Computed values

Calculations on the post-reactive complex for RuOF₄ + GeH₄ → RuH(O)F₃ + GeH₃F (ligand exchange, gas phase) (total electron spin 0) with ωB97X-D3(BJ) (ωB97X-V for some structures) yield a S − S(separated reactants) at 298 K and 1 bar of -114.3 J/(mol K).

Calculations on a C atom (bonded to H, 2 C and Hf; one of 8 alike) of intact adsorbed Hf(MeCp)2Me(OMe) on Ru(0001)-p(2×2)-O (θ = 1/4, hcp sites) (adsorbed at a surface density of 0.57 × 10¹⁴ per cm²) with PBEsol ΔSCF on r2SCAN+rVV10 geometries (remark: not checked against measurements; at best metastable, as a reacted form is lower) yield a core-level C 1s binding-energy shift (relative to C bonded to H, 2 C and Hf in gaseous Hf(MeCp)2Me(OMe), a mean over 8 such atoms, after adding the adsorbate-free surface's work function) of -0.08 eV.

Calculations on one impact of a neutral 50 eV Ar atom on AlN(0001) with every top Al capped, three quarters by NH₂ and one quarter by NH₃ (θ_i = 0°, impact parameters 0.88 Å to H (0.5 Å above the top) and 0.77 Å to H (0.3 Å above the top), T = 0 K, depth zero at the host's topmost atom and positive inward) with r2SCAN molecular dynamics (remark: one trajectory, not a mean) yield a net potential-energy increase ΔE_p after 0.8 fs of -0.02 eV, a net potential-energy increase ΔE_p after 5 fs of 0.24 eV, a net potential-energy increase ΔE_p after 9.2 fs of 2.66 eV, a net potential-energy increase ΔE_p after 13.5 fs of 11.78 eV, a net potential-energy increase ΔE_p after 14.4 fs of 13.67 eV and a net potential-energy increase ΔE_p after 19.3 fs of 21.54 eV.

Calculations on substitutional Hf on the Mg site in periclase (MgO) (Q = 0, S = 1, pseudo-C2h symmetry) with PBEsol on HSE06 geometries (remark: another electronic state than HSE06's; not a gapped ground state in this method) yield an integrated spin density summed over all Hf sites of 0.85 electrons, an integrated spin density summed over all Mg sites of 0.48 electrons and an integrated spin density summed over all O sites of 0.68 electrons.

With DFT-r2SCAN, we obtain for Al on Si's site next to Ti on Si's site in beta-Si3N4 [P63/m] (charge -1) (remark: such values missed their lab check) an initial-state N 1s core-level shift ΔE_B with respect to the perfect crystal for the atom at 0.9 Å from the defect centre of -1.23 eV, an initial-state N 1s core-level shift ΔE_B with respect to the perfect crystal for the atom at 2.2 Å from the defect centre of -0.95 eV, an initial-state N 1s core-level shift ΔE_B with respect to the perfect crystal for the atom at 2.3 Å from the defect centre of -1.38 eV, an initial-state Si 2p core-level binding-energy shift relative to the perfect crystal (single atom 2.6 Å from the defect center, lower value of the 2 inequivalent sites at that distance) of -0.91 eV, an initial-state ΔE_B(Si 2p) w.r.t. perfect crystal (one atom at r = 2.6 Å from defect center, higher-valued of 2 site types at this r) of -0.73 eV and an initial-state N 1s core-level shift ΔE_B with respect to the perfect crystal for the atom at 2.7 Å from the defect centre of -0.74 eV.

Calculations on As on Ga's site in beta-Ga2O3 [C2/m] (charge +1, spin 1/2, on the Ga site with 4 O at a mean 1.84 Å, about Cs symmetry, nucleus: Ga with 6 O at 1.93 to 2.07 Å, 3.35 Å from the atom with the most spin, mean of 2 alike) with PBEsol on HSE06 geometries (remark: this charge is never the stable one) yield a C_Q(⁶⁹Ga) of 10.7 MHz and a ∫(ρ↑ − ρ↓) dV over the atom's Voronoi cell of 0.005 electrons.

Calculations on Sr on Hf's site next to Zr on Hf's site in monoclinic HfO2 [P21/c] (charge -2, atom: O with 1 Zr at 1.94 Å, 1 Hf at 2.04 Å and 1 Sr at 2.29 Å, 1.9 Å from the defect) with HSE06 ΔSCF on r2SCAN geometries (remark: such values missed their lab check) yield an oxygen 1s core-electron binding energy minus its value at the same site in the defect-free lattice of -1.04 eV and an O 1s core-level binding energy shift relative to the average over O sites in the perfect crystal of -1.30 eV.

With optB88-vdW//rev-vdW-DF2, we obtain for Al(CH₃)₃I* dissociation into Al(CH₃)₂I* and CH₃* on Mo(111) (remark: the same calculation in rev-vdW-DF2 missed its lab check; only an estimate, as no saddle converged; further bonds break past the saddle) a transition-state energy relative to the adsorbed reactant of 0.06 eV.

With DFT-r2SCAN, we obtain for interstitial O near the Al₂O₃/Ge(001) interface (6.3 Å into the amorphous Al2O3 from interface 2, the lower (001) face of Ge against Al2O3, bonded to 1 Al + 1 O at charge 0, Fermi level at the VBM of Ge, against O2 molecules) (remark: one site in one model; not checked against measurements) an E_f (q = 0) of 1.49 eV.

With r2SCAN+rVV10, we obtain for (Be, Hf)-codoped w-AlN with Be on 12.5% and Hf on 12.5% of cation sites (fully relaxed, one Al₃₆Be₆Hf₆N₄₈ SQS, lowest unconstrained polarization switching pathway found for 48 f.u.) a transition-state cell volume normalised by the number of cation sites of 21.55 Å³, a transition-state c/a ratio of 1.585 and a theoretical E_gap (at the transition state) of 2.76 eV.

Calculations on a Zn atom (bonded to 4 O; 2.98 Å from the defect) at interstitial H (charge -1; as a hydroxyl; nearest metals Ga at 2.4 Å, Zn at 2.5 Å, Ga at 2.8 Å, In at 2.8 Å and Zn at 3.0 Å) in amorphous indium gallium zinc oxide with an atomic ratio of In:Ga:Zn = 1:4:1 with DFT-r2SCAN (remark: not checked against measurements; a learned potential made the glass; metals trap two of the electrons, and in HSE06 such forms are almost never as stable as charge +1; without the cell's charged background, about 0.2 eV higher per unit of positive charge; with the core hole its sign may differ) yield a Zn 1s binding energy shift without final-state effects, relative to the Zn average in the defect-free film of -0.05 eV and an initial-state contribution to the Zn 1s binding energy shift, referenced to the same atom with no defect present of 0.11 eV.

With rev-vdW-DF2, we obtain for the band of the Ti-O stretch of OH bonded to Ti (the lower in wavenumber of 2 such; 3 modes per cell) on anatase TiO₂(001) surface carrying 4.7 terminal OH groups per nm² (lateral cell size 1.3 nm²) (remark: not checked against measurements; the real surface's full reconstruction is left out) an IR intensity per cell with the field normal to the surface of 41 km/mol.

Calculations on an In atom (with a share of the trapped electrons; neighbours O at 2.17, 2.20, 2.34, 2.41 and 2.56 Å; nearest metal In at 3.03 Å; 1.94 Å from the defect) at an O vacancy (charge 0; the missing O was bonded to 2 In, 1 Ga and 1 Zn; nearest metals In at 1.7 Å, In at 1.9 Å, Zn at 2.6 Å, Ga at 3.2 Å and Ga at 3.3 Å) in amorphous indium gallium zinc oxide with an atomic ratio of In:Ga:Zn = 5:1:3 with DFT-r2SCAN (remark: a learned potential made the glass) yield a number of s electrons gained within the atom's sphere on introducing the defect of 0.11.

Calculations on the gas-phase reaction Mo(CO)5 + Si(OH)(CH3)(OSiH3)2 → MoH(OSi(CH3)(OSiH3)2)(CO)5 (second reactant: a molecular model of a silanol beside a methyl; surface modeled: a low-k organosilicate) with PBE0-D3(BJ)//ωB97X-D3(BJ) (remark: not checked against measurements; the path may end in a higher isomer of the product) yield a ΔH_rxn at 298 K of -6.1 kJ/mol.

With r2SCAN+rVV10//rev-vdW-DF2, we obtain for the reaction HCl* → Cl* + H* on Al-terminated RuAl(100) precovered with 5.6 Cl per nm² (simulation cell of 1.07 nm² in the surface plane) (remark: the same calculation in rev-vdW-DF2 missed its lab check on clean surfaces' barriers; the search may have missed a lower arrangement of the layer) a reverse reaction barrier with respect to separately adsorbed products of 1.54 eV.

With r2SCAN + T-matrix and Boltzmann transport, we obtain for interstitial Pt in 3C-SiC [F-43m] (charge +2, no free-carrier scattering, 1e20 defects/cm³) (remark: this method missed its lab check on dopants that give free carriers; the defect's scattering is probably a little low; may not be converged in the phonon mesh) a phonon thermal conductivity at 300 K with mean free paths limited to 20 nm by boundary scattering of 26.5 W/m·K, a phonon thermal conductivity at 300 K with mean free paths limited to 100 nm by boundary scattering of 51.7 W/m·K and a phonon thermal conductivity at 300 K with mean free paths limited to 1000 nm by boundary scattering of 73.9 W/m·K.

With HSE06 + one-dimensional multiphonon theory, we obtain for Ca on Ga's site next to Mn on Ga's site in wurtzite GaN [P63mc] (net spin 4 μB at charge -1 and 5 μB at charge -2) (remark: the pair isn't bound at some charges; other routes probably dominate; such values missed their lab check badly, and real capture can be far faster) an electron trapping cross-section at 300 K, direct multiphonon mechanism, trap charge -1 before capture of 6.4e-19 cm², an electron trapping cross-section at 150 K, direct multiphonon mechanism, trap charge -1 before capture of 2.8e-19 cm², an electron trapping cross-section at 450 K, direct multiphonon mechanism, trap charge -1 before capture of 8.4e-19 cm², an electron capture coefficient C_n at 300 K by direct multiphonon capture, initial charge state -1 of 1.7e-11 cm³/s and a thermal activation energy of σ_n near 300 K, electron capture at q = -1 of 0.02 eV.

With r2SCAN+rVV10//rev-vdW-DF2, we obtain for CoCp(CO)2 adsorbed on Co/Si-terminated CoSi(100) precovered with 2.6 N(CH3)2 per nm² (simulation cell of 1.56 nm² in the surface plane) (remark: the same calculation in rev-vdW-DF2 missed its lab check on clean surfaces; the energy of spin polarization is rev-vdW-DF2's; an adsorbed state may be short-lived; the slab's lower magnetic state isn't used) an E_ad (negative = bound) of -2.13 eV and a change in adsorption energy relative to the clean surface (positive = weaker binding) of 0.37 eV.

Calculations on Sn on C's site next to interstitial H in C [Fd-3m] (net spin 1 μB at charge 0 and 0 μB at charge -1) with r2SCAN + one-dimensional multiphonon theory with HSE06 coupling (remark: the pair isn't bound at some charges; from an extrapolated curve; other routes probably dominate; such values missed their lab check badly, and real capture can be far faster) yield an electron trapping cross-section at 300 K, direct multiphonon mechanism, trap charge 0 before capture of 1.9e-19 cm².

Calculations on the reaction Al-O + H2 → Al-H + H-O of one molecule with one Al-O bond in vitreous Zr₂Al₂O₇ (minimum from a search over such bonds) with r2SCAN+rVV10 (remark: this method missed its lab check on reaction energies; a learned potential made the glass; the search is unsure in glasses with a metal) yield an energy change on reaction, starting from the free gas and the gas-free glass (negative when favoured) of 0.77 eV.

With DFT-r2SCAN, we obtain for Na on Ir's site in amorphous Ir45Ta55 (mean over sites) (remark: a learned potential made the glass) a Bader partial charge of sodium of 0.72 e, a Na Bader volume of 6.5 Å³, a magnetic moment per Na atom of 0 Bohr magnetons and a shortest interatomic distance from Na of 2.60 angstrom.

With harmonic transition-state theory on optB88-vdW//rev-vdW-DF2, we obtain for Co(tmeda)Cl₂* + SiI₃* -> Co(tmeda)Cl* + SiClI₃* on the Co/Si-terminated (110) surface of CoSi₂ (tmeda: tetramethylethylenediamine) (remark: the same calculation in rev-vdW-DF2 missed its lab check on barriers; close to its periodic image, so may depend on the cell's size; only an estimate, as no saddle converged) a log10 of the site-normalized forward rate constant in s⁻¹ at unit coverages, 200 °C of 6.1, a log10 of the site-normalized forward rate constant in s⁻¹ at unit coverages, 300 °C of 7.3, a log10 of the site-normalized forward rate constant in s⁻¹ at unit coverages, 400 °C of 8.2 and a lg(k_rev/s⁻¹) at 300 °C, site-normalised, unit coverages of 11.3.

Calculations on a single Sb adatom on the Pt(100) surface with r2SCAN+rVV10 (remark: this method missed its lab check on barriers) yield an adatom migration barrier for hopping in the most favorable direction of 1.222 eV.

With r2SCAN + transition-state theory, we obtain for interstitial H in amorphous Ga-Zn oxide (Ga:Zn = 1:5) (150-atom sample no. 5) (remark: a learned potential made the glass; not checked against measurements) a H/D isotope effect on diffusivity (D_H/D_D) at 100 °C of 1.2, a H/D isotope effect on diffusivity (D_H/D_D) at 200 °C of 1.2, a H/D isotope effect on diffusivity (D_H/D_D) at 300 °C of 1.2 and a H/D isotope effect on diffusivity (D_H/D_D) at 400 °C of 1.3.